DFT results

1. baddeleyite-type hafnium dioxide, substitutional iron impurity at the hafnium site, charge -1, spin 5/2, about C1 symmetry, nucleus: O with 1 Fe at 1.96 Å and 2 Hf at 2.02 to 2.11 Å, 1.96 Å from the atom with the most spin: r2SCAN on HSE06 geometries (remark: in a test radical the isotropic part was over 25% off the all-electron value) Fermi contact hyperfine coupling a_iso of ¹⁷O -16.2 MHz, ¹⁷O dipolar hyperfine coupling T (A∥ = a_iso + 2T) -2.93 MHz
2. quartz (silicon(IV) oxide) [P3₂21, No. 154], silicon self-interstitial, charge +1, spin 1/2, about C1 symmetry, nucleus: O with 3 Si at 1.74 to 1.85 Å, 1.85 Å from the atom with the most spin: PBEsol on HSE06 geometries (remark: the state is in doubt) Fermi contact hyperfine coupling a_iso of ¹⁷O -33.0 MHz, ¹⁷O dipolar hyperfine coupling T (A∥ = a_iso + 2T) -3.99 MHz, CQ(¹⁷O) 5.56 MHz, net spin within the atom's Voronoi cell 0.033 electrons